Calculated properties

Formula & Space group & System & Functional & Remark & Result \\
\hline
hexagonal VN (vanadium mononitride) & P$\bar{6}$m2, hexagonal & manganese-for-nitrogen substitution & PBEsol on r²SCAN geometries & not checked against measurements & solution energy (against bulk Mn and N2) 7.23 eV \\
the aqueous cleavage of the Si-H bond of SiH3-H by HF2⁻ with NH4⁺ & - & 3 further explicit waters, etchant at 1 mol/L, its parts already together, associative path & DLPNO-CCSD(T)/CBS//B3LYP-D4 plus ωB97M-V/SMD solvation & this method missed its lab check & Gibbs energy of the reactant complex relative to the separated reactants (25 °C) 25.3 kJ/mol; Gibbs energy of the first transition state relative to the separated reactants (Si-F forms and 2 H transfers, 25 °C) 80.4 kJ/mol; Gibbs energy of the intermediate relative to the separated reactants (adduct, 25 °C) 70.4 kJ/mol; Gibbs energy of the second transition state relative to the separated reactants (Si-H breaks and H transfer, 25 °C) 78.5 kJ/mol; Gibbs energy of the product complex relative to the separated reactants (25 °C) -57.5 kJ/mol \\
reaction HI* → H* + I* on Si-terminated MnP-type RhSi(011) (axes b < a < c) precovered with 8.8 I per nm² & - & supercell area of 1.58 nm² & harmonic transition-state theory on RPBE//rev-vdW-DF2 & the barrier may be too high, as the path starts above the reactants' lowest state; the barrier may be too low, as DFT didn't follow the whole path & log10 of the reaction probability per collision from the gas (300 °C, if the layer doesn't block it) -16.5 \\
aqueous conversion of [Ge(C6H5O7)]⁻ (distorted trigonal pyramidal, singlet, ligand bound by 1 alcohol O and 2 carboxyl O, protonated at carboxyl O) to [Ge(C6H6O7)(OH)]⁻ (trigonal pyramidal, singlet, ligand bound by 1 alcohol O and 1 carboxyl O, protonated at carboxyl O ×2) & - & balanced by liquid water; ligand, in any protonation state: citrate & r²SCAN-D4/SMD//B3LYP-D4 with no outer waters & not checked against measurements & standard Gibbs energy change at 25 °C 16.0 kJ/mol \\
monoclinic zirconium oxide & P2$_{1}$/c, monoclinic & platinum-for-zirconium substitution, spin state with total moment 2 μB for defect charge +2 and 1 μB for defect charge +1 & DD-r²SCAN & the same atoms are lower as another defect; such values missed their lab check & relaxation energy (charge +2, from the geometry of charge +1) 0.74 eV; Huang Rhys factor (charge +2, from the geometry of charge +1) 15; effective phonon energy (charge +2, along the +2/+1 configuration coordinate) 41 meV; relaxation energy (charge +1, from the geometry of charge +2) 0.86 eV; Huang Rhys factor (charge +1, from the geometry of charge +2) 18; effective phonon energy (charge +1, along the +2/+1 configuration coordinate) 40 meV \\
Si(100)-(2×1):H,NH$_{2}$ (one of each per dimer, NH$_{2}$ at the same end of every dimer in a row) & - & band of the Si-N stretch of NH2 bonded to Si (4 modes per cell) at the reacting site before the step N-H* + HfCl4 → N-HfCl3* + HCl, 1.2 nm² surface cell & r²SCAN+rVV10 & - & harmonic wavenumber (intensity-weighted mean) 817 cm-1; harmonic wavenumber with D in place of H 776 cm-1 \\
hexagonal NbSi$_{2}$ (niobium disilicide) & P6$_{2}$22, hexagonal & substrate-free layer, 1.1 nm thick, parallel to the (0001) plane, 5 atomic layers thick, [11$\bar{2}$0] transport direction, T = 300 K & RPBE on rescaled r²SCAN geometries & not checked against measurements & ballistic conductance per width 8.08 G₀/nm; ballistic conductance per cross-sectional area 0.566 ×10¹⁵ S/m²; ratio to the bulk's ballistic conductance per area 1.60; ratio to the bulk's conductivity (at the same constant relaxation time) 1.07 \\
an O vacancy in amorphous In-Sn oxide (In:Sn = 1:1) & - & mean over 4 sites with 2 In + 1 Sn around the O site, Fermi level at the conduction band minimum, against ½O2 & HSE & a learned potential made the glass; not checked against measurements & formation energy (charge +2) 1.80 eV \\
the gas-phase dissociative electron attachment e⁻ + Nb(O)HEt2 → Nb(O)Et2 + H⁻ & - & - & r²SCAN-D4//ωB97X-D3(BJ) & not checked against measurements & thermochemical threshold energy at 0 K 2.29 eV \\
MoC & P-6m2 & Y on Mo's site & r²SCAN & not checked against measurements & solution energy (against bulk Y and bulk Mo) 3.40 eV \\
WH(O)F$_{3}$ + AlH$_{3}$ → WH$_{2}$(O)F$_{2}$ + AlH$_{2}$F (gas-phase ligand exchange) & - & - & transition-state theory with Eckart tunneling on r²SCAN-D4//ωB97X-D3(BJ) (ωB97X-V for some structures) & not checked against measurements; in ωB97M-V at 300 °C it's limited by collisions, so only an upper bound; overstated, as the saddle lies below the reactants; the pair may be trapped as a complex & log10 of the rate constant in cm³ molecule⁻¹ s⁻¹ (100 °C, high-pressure limit) -9.4; log10 of the rate constant in cm³ molecule⁻¹ s⁻¹ (200 °C, high-pressure limit) -9.3; log10 of the rate constant in cm³ molecule⁻¹ s⁻¹ (300 °C, high-pressure limit) -9.3; log10 of the rate constant in cm³ molecule⁻¹ s⁻¹ (400 °C, high-pressure limit) -9.2 \\
reaction Ni(tmeda)* → Ni* + tmeda* on Si-terminated NiSi2(111) precovered with 5.2 Cl per nm² & - & 1.15 nm² cell, tmeda: tetramethylethylenediamine & RPBE//rev-vdW-DF2 & the top lies below the separated reactants or products & activation barrier from the adsorbed reactant 0.34 eV; reverse activation barrier from the separately adsorbed products -0.19 eV; energy of the transition state less that on the clean surface, both relative to the gas -0.28 eV \\
GaAs (gallium(III) arsenide) & - & osmium-for-gallium substitution, lowest-energy configuration for each charge state & HSE & - & transition level above the valence band top at a hydrostatic volume change of -1.5% (+1/0) 0.812 eV; transition level above the valence band top at a hydrostatic volume change of +1.5% (+1/0) 0.824 eV; transition level above the valence band top at -2% biaxial strain in the (001) plane in the most favourable orientation (+1/0) 0.648 eV; transition level above the valence band top at +2% biaxial strain in the (001) plane in the most favourable orientation (+1/0) 0.625 eV; transition level above the valence band top at -1% strain under uniaxial stress along [110] in the most favourable orientation (+1/0) 0.743 eV; transition level above the valence band top at +1% strain under uniaxial stress along [110] in the most favourable orientation (+1/0) 0.741 eV \\
gas-phase insertion Al(CH3CH(CH3)O)(CH3)2 + GeH2 → Al(CH3CH(CH3)O)(GeH2CH3)(CH3) & - & - & CCSD(T)//ωB97X-D3(BJ) & - & reaction enthalpy at 298 K -172.8 kJ/mol \\
amorphous Ga2O3 & - & O atom (bonded to 3 Ga; 3.60 Å from the defect) at interstitial H (charge -1; as a hydroxyl; nearest metals Ga at 2.3 Å, Ga at 2.5 Å, Ga at 2.7 Å, Ga at 2.8 Å and Ga at 3.0 Å) & LAK on r²SCAN geometries & such values missed their lab check; a learned potential made the glass; metals trap two of the electrons; includes a lasting rearrangement of the glass & quadrupole coupling C_Q of ¹⁷O 4.87 MHz \\
rutile-structured SnO$_{2}$ (110) surface without adsorbates & - & etch step *Sn + *OH + HCl(g) → *Sn-Cl + H2O(g) (HCl turning OH into H2O; once the site has reacted with 1 HCl), cell area 1.29 nm² & r²SCAN+rVV10 & sensitive to the slab's thickness & highest occupied level of the slab (before the step, relative to vacuum) -7.82 eV; lowest unoccupied level of the slab (before the step, relative to vacuum) -6.39 eV; highest occupied level of the slab (after the step, with any gaseous product gone, relative to vacuum) -8.19 eV; lowest unoccupied level of the slab (after the step, with any gaseous product gone, relative to vacuum) -6.84 eV \\